Compound & Space group & System & Method & Remark & Result \\
\hline
Mo2SSe3 & P-3m1 & Sn substituting for Mo (next to 3 S and 3 Se), 1 in 12 & DFT (PBE) & doubtful & net spin moment of the cell 0.169 μB; largest spin moment on one atom 0.065 μB \\
AgMnPO₄ (silver manganese phosphate) & P1̄, triclinic & silicon replacing phosphorus (site 1 of 2), 1 in 4 & PBE+U & - & net spin moment of the cell 19 μB; largest spin moment on one atom 4.610 μB \\
In₂GaAl₂P₅ & R3m, rhombohedral & zinc replacing indium (site 1 of 2), 1 in 8 & PBE+D3(BJ) & doubtful: a missing or small moment may come from starting with too little spin, or none & net spin moment of the cell 0.000 μB; largest spin moment on one atom 0.000 μB \\
WMoO₆ & P4cc, tetragonal & vanadium replacing tungsten, 1 in 4 & LAK & doubtful & net spin moment of the cell 0.945 μB \\
HgMgSe₂ & P3m1, trigonal & gold replacing magnesium, 1 in 9 & DFT (PBEsol) & doubtful & net spin moment of the cell 0.496 μB; largest spin moment on one atom 0.085 μB \\
corundum-type indium sesquioxide & R3̄c, rhombohedral & lead replacing indium, 1 in 12 & DFT-LDA & doubtful & net spin moment of the cell 0.396 μB; largest spin moment on one atom 0.087 μB \\
SnGe2Si3N8 & Pm & Al substituting for Si (site 2 of 3), 1 in 9 & r2SCAN meta-GGA & - & net spin moment of the cell 0.993 μB; largest spin moment on one atom 0.225 μB \\
cubic perovskite cesium cadmium fluoride & - & barium replacing cesium, 1 in 8 & r2SCAN meta-GGA & doubtful & net spin moment of the cell 0.366 μB; largest spin moment on one atom 0.018 μB \\
Ga₄TeSe₃ & P3m1, trigonal & neutral gallium vacancy (site 4 of 4), 32-atom cell & r2SCAN+rVV10 & doubtful & net spin moment of the cell 0.433 μB; largest spin moment on one atom 0.065 μB \\
HfZrO₄ (HZO) & I4̄m2, tetragonal & yttrium replacing zirconium, 20% Y & r2SCAN meta-GGA & - & net spin moment of the cell 1 μB; largest spin moment on one atom 0.145 μB \\
Sb₄S₃Te₃ & - & bromine replacing tellurium (site 1 of 3) in a sheet, 1 in 6 & r2SCAN+D4 & doubtful & net spin moment of the cell 0.333 μB; largest spin moment on one atom 0.026 μB \\
ilmenite-type nickel titanium oxide & - & gallium replacing nickel, 1 in 8 & DFT (PBE) & - & net spin moment of the cell 13 μB; largest spin moment on one atom 1.460 μB \\